intermetallic Ni<sub>2</sub>AuIn (#123), Ag<sub>Au</sub> center, 1 in 8 by rMS-RPBEl (remark: doubtful: the average over energy may be far from the value at the Fermi level itself, and can even change the other way) => DOS within ~0.4 eV of E<sub>F</sub> 0.614 states/eV per atom
AlGa<sub>4</sub>NP<sub>4</sub> (#8) by GFN1-xTB (tight binding) => VRH shear modulus G 39.82 GPa, Hill-averaged Young's modulus 100.6 GPa, highest Γ-point phonon frequency of the simulation cell 475.2 1/cm, Ga<sub>5</sub>NP<sub>4</sub>–Al<sub>5</sub>NP<sub>4</sub> mixing energy (Imm2 endmembers as reference) -36.30 meV/atom, Hill-averaged Poisson ratio 0.263, empirically estimated Vickers hardness 6.013 GPa
CaGeO3 wollastonite (P-1), Sr substituting for Ca (site 3 of 3), 1 in 6 by r2SCAN0 => computed max. energy gap near E<sub>F</sub> 6.632 eV, computed HOMO-LUMO energy gap ΔE<sub>HL</sub> 6.632 eV
intermetallic CaMgIn (#157), neutral V<sub>In</sub> center (next to 3 Ca and 6 Mg), 27-atom cell, from the pure elements by DFT-r2SCAN => defect formation energy 1.5 eV
Ge<sub>5</sub>Te<sub>6</sub> (#12), In<sub>Ge</sub> center (site 2 of 3), 1 in 15 by OFR2 => DOS within ~0.4 eV of E<sub>F</sub> 0.433 states/eV per atom
intermetallic HfZrMoZn (#99), neutral Zr<sub>Zn</sub> center, 32-atom cell, from the pure elements by DFT-PBEsol => defect formation energy 1.2 eV
EuOBr (P4/nmm) by DFT-PBEsol => DOS within ~0.2 eV of E<sub>F</sub> 1.838 states/eV per atom, spin polarization near the Fermi level 100 %, maximum site-projected spin moment 6.094 Bohr magnetons
LaTi2Ga4 (I4/mmm), (101) surface, 12.7 Å film by DFT (LDA) (remark: doubtful: it includes the strain energy of another functional's geometry) => specific surface energy 1.4 J m⁻²
Zn<sub>6</sub>SeTe<sub>5</sub> (#6), neutral V<sub>Zn</sub> center (site 1 of 6), 24-atom cell by DFT-HSE06 => computed max. energy gap near E<sub>F</sub> 2.222 eV, computed HOMO-LUMO energy gap ΔE<sub>HL</sub> 0.000 eV
intermetallic FeRuCoNi (#69) by DFT (LDA) => net magnetic moment μ 0.7 Bohr magnetons per atom
zircon LuVO<sub>4</sub>, Cd<sub>V</sub> center, 1 in 6 by SOGGA11 (remark: doubtful: the moment doesn't fit the electron count, so bands are partly filled on this k-mesh) => net spin magnetization integrated over the cell 1.666 Bohr magnetons, maximum site-projected spin moment 0.252 Bohr magnetons
wurtzite CdSe, Mo<sub>Cd</sub> center, 1 in 18 by DFT-PBEsol (remark: doubtful: the moment doesn't fit the electron count, so bands are partly filled on this k-mesh) => net spin magnetization integrated over the cell 1 Bohr magnetons, maximum site-projected spin moment 0.565 Bohr magnetons
hafnium zirconium molybdenum oxide (HfZrMoO<sub>6</sub>) (#8) by MS0 (remark: doubtful: it includes the strain energy of another functional's geometry) => formation energy from the elements -3.0 eV per atom
cesium bromide (CsBr<sub>2</sub>) (#139), (1 1 0) surface, 10.3 Å film by HISS+SOC => computed minimum direct band gap 3.527 eV
gadolinium ruthenium boride (GdRu<sub>2</sub>B<sub>2</sub>) (#70), (0 0 1) surface, 7.3 Å film by DFT-PBEsol => net magnetic moment μ 1.4 Bohr magnetons per atom
tantalum tungsten vanadium sulfide (TaWV<sub>2</sub>S<sub>8</sub>) (#156), neutral v<sub>S</sub> center (site 4 of 8), 36-atom cell by optB88-vdW => DOS within ~0.4 eV of E<sub>F</sub> 0.442 states/eV per atom, spin polarization near the Fermi level -13.69 %, net spin magnetization integrated over the cell 4.812 Bohr magnetons, maximum site-projected spin moment 0.846 Bohr magnetons